compound	space group	system	theory	remark	result
amorphous Al2O3 bearing 7.2 OH groups per square nanometer	-	C atom (bonded to O and 2 C; one of 2 alike) of intact adsorbed 2,2,6,6-tetramethyl-3,5-heptanedione (enol), 0.45 nm⁻² coverage	r2SCAN on r2SCAN+rVV10 geometries	one small patch, and a learned potential made the glass; the surface is metastable, as it has a lower form; less sure, as electrons probably drifted into a level that the hole pulls down	Bader charge of C (with the core hole, counting its charge) -0.46 e; adsorbate's gain of Bader electrons with the core hole (which overstates the charge transfer) 0.13
silicon (100) surface in the 2×1 reconstruction with one hydrogen atom at each end of every dimer	-	etch step (*Si)2(*SiH)SiH + F2(g) → (*Si)2SiHF + *SiHF (F2 breaking the Si-Si dimer bond; biaxially strained by -2%), in-plane cell area of 1.14 nm²	HSE06-D3(BJ)//r2SCAN+rVV10	its k-points omit Γ, so the gap may be too wide	computed gap of the thin slab with its surface states (before the step) 2.12 eV; highest occupied level of the slab (before the step, relative to vacuum) -5.30 eV; lowest unoccupied level of the slab (before the step, relative to vacuum) -3.18 eV
aqueous conversion of [VO(C6H6O7)(OH)(H2O)] (distorted octahedral, singlet, ligand bound by 1 alcohol O and 2 carboxyl O, protonated at carboxyl O ×2) to [VO(C6H6O7)(OH)(H2O)] (octahedral, singlet, ligand bound by 1 alcohol O and 2 carboxyl O, protonated at carboxyl O ×2)	-	ligand, in any protonation state: citrate	r2SCAN-D4/SMD//B3LYP-D4 with no outer waters	not checked against measurements	standard Gibbs energy change at 25 °C 12.4 kJ/mol
a-In-Zn-O (cation ratio In:Zn = 1:5)	-	Zn atom (bonded to 4 O at 1.97 to 2.00 Å), no defects, quench #3	HSE06 on r2SCAN geometries	such values missed their lab check; a learned potential made the glass	quadrupole coupling C_Q of ⁶⁷Zn 5.1 MHz
3C-SiC	F-43m	Cl on C's site, net spin 0 μB at charge +3 and 1 μB at charge +2	DD-r2SCAN	-	transition level above valence band (+3/+2) 1.65 eV; transition level below conduction band (+3/+2) 0.95 eV
bare (100)-oriented germanium surface with asymmetric dimers in a primitive (2×2) pattern	-	C atom (bonded to H, 2 C and Hf; one of 5 alike) of intact adsorbed HfCp(NMe2)3, 0.78 nm⁻² coverage	HSE06 ΔSCF on r2SCAN+rVV10 geometries	its lab check passed, but had no case like this; partly dissociated, with a bond stretched by over 18%; less sure, as electrons probably drifted into a level that the hole pulls down	core-level C 1s binding energy (from the vacuum level of the adsorbate-free surface, calibrated to one measured line) 290.21 eV
In located at the Σ5 (001) twist grain boundary of bcc Mo	-	most open Mo substitutional site, solute coverage 1/0.99 nm⁻²	r²SCAN	this method missed its lab check	segregation energy from a substitutional site in bulk Mo (negative if bound) -0.75 eV
[Co(C9H6NO)(H2O)4]+ in water	-	octahedral, quartet, ligand bound by 1 phenolic O and 1 ring N; ligand, in any protonation state: 8-hydroxyquinolinate	B3LYP-D4/C-PCM with 12 explicit outer waters	-	mean bond length from Co to the ligand's phenolic O 2.073 Å; mean bond length from Co to the ligand's ring N 2.109 Å; mean bond length from Co to water 2.170 Å; number of hydrogen bonds donated to the outer waters 8; number of hydrogen bonds accepted from the outer waters 6